Computed values

compound & system & functional & remark & result \\
\hline
an O vacancy in amorphous In-Ga-Zn oxide (In:Ga:Zn = 1:4:1) & mean over O sites bonded to 2 In + 1 Ga + 1 Zn & r²SCAN & a learned potential made the glass; not checked against measurements & energy relative to the average O site, charge +2 -0.11 eV \\
clean Ru(0001) & reaction RuO4 → RuO3* + O* at a full inhibitor layer of pivalic acid (bound by tBuCOOH → C5H9O2* + ½ H2; 3.8 per nm²), less one molecule per cell,, 1.57 nm² cell, gas at 10 Pa & transition-state theory on r²SCAN+rVV10 & not checked against measurements; an unconfirmed saddle; other bonds change too; with estimated vibrations & log10 of the site-normalized net reaction rate in s⁻¹ at 150 °C, with competing channels neglected 4.3; log10 of the site-normalized net reaction rate in s⁻¹ at 250 °C, with competing channels neglected 4.3; log10 of the site-normalized net reaction rate in s⁻¹ at 350 °C, with competing channels neglected 4.2 \\
an extra Li atom in amorphous Ti42C17N41 & relaxed from the largest voids, mean over sites & r²SCAN & a learned potential made the glass & QTAIM charge of Li at the saddle point of the hop with the smallest migration barrier 0.87 e; Bader volume of Li at the saddle point of the lowest-barrier hop 3.2 Å3; on-site magnetic moment of lithium at the saddle point of the lowest-activation-energy hop 0.0 Bohr magnetons; shortest interatomic distance to Li at the saddle point of the minimum-barrier jump 1.95 angstrom \\
clean Cu(111) & ordered monolayer of the phosphonic acid C4H11O3P (R-PO(OH)2 → RPO3H* + ½ H2, R = butyl), 3.64 molecules per nm², 1 per cell & rev-vdW-DF2 & this kind of calculation missed its lab check & adlayer thickness from the outermost atom of the uncoated surface to that of the adsorbates, disregarding hydrogen 6.4 angstrom \\
SiOCN (amorphous, 11 at% H, model formula Si$_{40}$O$_{40}$N$_{18}$C$_{10}$H$_{14}$) & one NO molecule, at one cell's lowest site, centred 2.82 Å from the nearest atom of the undisturbed glass, closest contact O to H 2.72 Å & r²SCAN+rVV10 & not checked against measurements; the glass is a bond-switching model; the search can miss sites where the gas takes an electron or reacts & incorporation energy E$_{inc}$ (free-gas reference, negative means bound) -0.35 eV; vibrational zero-point contribution to the solution energy E$_{sol}$ 0.02 eV \\
gas-phase DEA reaction Ta(O)H + e⁻ → TaH⁻ + O & - & r²SCAN-D4//ωB97X-D3(BJ) & not checked against measurements; a ground state's spin is unsure & 0 K thermochemical threshold energy 7.52 eV \\
lone Mo adatom on a suspended 1H-MoS$_{2}$ sheet, one layer thick, with a 21.8° tilt boundary of pentagons and heptagons with S-S bonds & where it lands & r²SCAN+rVV10 & the spin state depends on the k-mesh & local magnetic moment on the Mo atom from Hirshfeld partitioning 0.00 Bohr magnetons; spin moment of the whole cell (N↑ − N↓) 2 Bohr magnetons \\
Si(110) slab with H atoms on the remaining surface sites & band of the rock of CH3 bonded to Si (mixed with the wag of SiH2 bonded to C and Si; the higher in wavenumber of 2 such; 2 modes per cell) at the reacting site before the step SiH2CH3* → SiH* + CH4(g) (at two bonded surface atoms (Si-SiH2CH3 and Si-H)), 1.3 nm² cell & rev-vdW-DF2 & - & intensity-weighted average harmonic wavenumber 847 1/cm \\